First-principles data

DFT (PBEsol) run on a-SiO2 terminated by OH at an areal density of 4.1 nm⁻², band of the Hf-N stretch of N bonded to two C and Hf (mixed with the skeletal bend at N bonded to two C and Hf; the lower in wavenumber of 2 such; one mode per cell) at the reacting site before the step O-H* + O-Hf(C5H5)(NMe2)2* → (O)2Hf(C5H5)(NMe2)* + HNMe2 (earlier: HfCp(NMe2)3 binds at O-H and loses NMe2 as HNMe2), lateral cell size 1.5 nm² (remark: not checked against measurements; one small patch, and a learned potential made the glass) finished: absolute IR intensity A per cell (E-field perpendicular to the surface) = 3.3 km/mol
DFT (PBEsol) run on Si(100)-(2×1) with 0.5 ML OH and 0.5 ML H (one of each on every dimer, OH all on one side of the row), band of the Si-O stretch of OH bonded to Si (2 modes per cell) at the reacting site before the step O-H* + HfCl4 → O-HfCl3* + HCl, lateral cell size 1.2 nm² (remark: not checked against measurements) finished: absolute IR intensity A per cell (E-field perpendicular to the surface) = 120 km/mol
r2SCAN+rVV10 run on Ge(100)-(2×1) with 0.5 ML OH and 0.5 ML H (one of each on every dimer, OH all on one side of the row), band of the antisymmetric deformation of CH3 bonded to C (mixed with the scissor of CH2 bonded to C and N; 6 modes per cell) at the reacting site after the step O-H* + Hf(NEtMe)4 → O-Hf(NEtMe)3* + HNEtMe, lateral cell size 1.3 nm² (remark: not checked against measurements; this method's intensities are noisy on Si and Ge, and weak ones by twofold or more; the product may have lower forms) finished: absolute IR intensity A per cell (E-field perpendicular to the surface) = 11 km/mol
DFT (PBEsol) run on surface-hydroxylated α-Al2O3(0001) with bridge-bonded OH at an areal density of 15.3 nm⁻², band of the O-H stretch of OH bonded to two Al (the lower in wavenumber of 2 such; one mode per cell) at the reacting site before the step O-H* + SiH3(NSi2H6) → O-SiH3* + disilazane, lateral cell size 1.4 nm² (remark: not checked against measurements; rough, from few k-points) finished: infrared intensity per cell, sum of the two in-plane polarizations = 27 km/mol
r2SCAN+rVV10 run on bare ruthenium (0001) substrate, band of the C-C stretch of CH3 bonded to C (mixed with the rock of CH3 bonded to C; skeletal bend at S bonded to C and three Ru; one mode per cell) at the reacting site after the step EtSH → SEt* + H* (EtSH dissociates at a bond to H), lateral cell size 1.0 nm² (remark: not checked against measurements; the product may have lower forms) finished: absolute IR intensity A per cell (E-field perpendicular to the surface) = 1.4 km/mol
DFT (PBEsol) run on β-Si3N4(0001) functionalized with NH2 at 6.0/nm² and NH at 6.0/nm², band of the twist of CH2 bonded to C and Si (mixed with the rock of CH3 bonded to C; the higher in wavenumber of 2 such; one mode per cell) at the reacting site after the step N-H* + Si(nPr)Cl3 → N-Si(nPr)Cl2* + HCl, lateral cell size 1.5 nm² (remark: not checked against measurements; the product may have lower forms; rough, from few k-points) finished: infrared intensity per cell, sum of the two in-plane polarizations = 11 km/mol
r2SCAN+rVV10 run on clean Si0.25Ge0.75(001)-2×1, band of the Si-H stretch of SiH3 bonded to Si (one mode per cell) at the reacting site after the step SiH4(g) → SiH3* + H* (at the two atoms of one dimer (bare Si and bare Si)), 2.5 nm² cell (remark: not checked against measurements; this method's intensities are noisy on Si and Ge, and weak ones by twofold or more; the product may have lower forms) finished: absolute IR intensity A per cell (E-field perpendicular to the surface) = 20 km/mol
DFT (PBEsol) run on H-capped, bilayer-stepped (000-1) surface of the 4H polytype of SiC, band of the Si-H stretch of SiH bonded to three C (one mode per cell) at the reacting site before the step SiH2(g) + H* → SiH3* (at a surface Si atom at a step's edge; with very narrow terraces), lateral cell size 2.6 nm² (remark: not checked against measurements; rough, from few k-points) finished: infrared intensity per cell, sum of the two in-plane polarizations = 250 km/mol
DFT (PBEsol) run on hydroxylated monoclinic HfO2(-111), with 2.3 terminal OH and 2.3 bridging OH per nm², band of the symmetric N-C stretch of CH3 bonded to N (mixed with the rock of CH3 bonded to N; one mode per cell) at the reacting site after the step O-H* + SiMe2(NMe2)2 → O-SiMe2(NMe2)* + HNMe2, 1.3 nm² cell (remark: not checked against measurements; the product may have lower forms; rough, from few k-points) finished: infrared intensity per cell, sum of the two in-plane polarizations = 63 km/mol
DFT (PBEsol) run on Si0.5Ge0.5(100)-(2×1), with one H on each dimer atom, band of the Mo-Cl stretch of Cl bonded to Mo (mixed with the skeletal bend at Mo bonded to Cl, two O and Si; one mode per cell) at the reacting site after the step Si-H* + MoO2Cl2 → Si-MoO2Cl* + HCl, 1.2 nm² cell (remark: not checked against measurements; one random arrangement of the alloy; the product may have lower forms; rough, from few k-points) finished: infrared intensity per cell, sum of the two in-plane polarizations = 80 km/mol
rev-vdW-DF2 run on clean AlAs(110), band of the rock of CH3 bonded to C (the 2nd highest in wavenumber of 3 such; 2 modes per cell) at the reacting site after the step AsH2C(CH3)3(g) → AsHC(CH3)3* + H* (at two bonded surface atoms (bare Al and bare As)), lateral cell size 1.4 nm² (remark: not checked against measurements; the product may have lower forms) finished: absolute IR intensity A per cell (E-field perpendicular to the surface) = 0.8 km/mol
r2SCAN+rVV10 run on clean Si0.75Ge0.25(001)-2×1, band of the Si-H stretch of SiH2 bonded to two Si (2 modes per cell) at the reacting site after the step Si2H6(g) → Si2H5* + H* (at the two atoms of one dimer (bare Si and bare Si)), 2.4 nm² cell (remark: not checked against measurements; this method's intensities are noisy on Si and Ge, and weak ones by twofold or more; the product may have lower forms) finished: absolute IR intensity A per cell (E-field perpendicular to the surface) = 9.8 km/mol